PBE+D3(BJ) gives a two-dimensional structure of Nb<sub>2</sub>SeS<sub>3</sub>Br<sub>4</sub> [Cm] (1-layer-thick film) an electron band mass of 0.88 m_0. rev-vdW-DF2 gives a sheet of NbWTe4 [Cm] (1 layer) a density of states N(E) averaged over approximately E<sub>F</sub> ± 0.2 eV of 0.652 states/eV per atom.